DFT results

* alpha-cristobalite SiO2 (101) surface carrying 4.9 × 10¹⁴ single silanols/cm², band of the bend of OH bonded to Si (mixed with the Si-O stretch of OH bonded to Si; the lower in wavenumber of 2 such; 3 modes per cell) at the reacting site before the step O-H* + SiH3(NiPr2) → O-SiH3* + HNiPr2, 1.6 nm² cell: r²SCAN+rVV10 (remark: such values missed their lab check in r2SCAN+rVV10) position of the band's lowest-lying mode in the harmonic approximation 901 cm^-1, harmonic wave number of the uppermost mode in the band 915 cm^-1, harmonic IR band position for out-of-plane polarization 915 cm^-1, harmonic wavenumber for an electric field parallel to the surface 909 cm^-1
* clean Si(111)-2×2 with adatoms, band of the rock of CH3 bonded to Si (mixed with the wag of SiH2 bonded to C and Si; 2 modes per cell) at the reacting site after the step SiH3CH3(g) → SiH2CH3* + H* (at an adatom and the nearest rest atom (bare Si and bare Si)), 1.5 nm² cell: r²SCAN+rVV10 (remark: the product may have lower forms) position of the band's lowest-lying mode in the harmonic approximation 866 cm^-1, harmonic wave number of the uppermost mode in the band 884 cm^-1, harmonic IR band position for out-of-plane polarization 866 cm^-1, harmonic wavenumber for an electric field parallel to the surface 884 cm^-1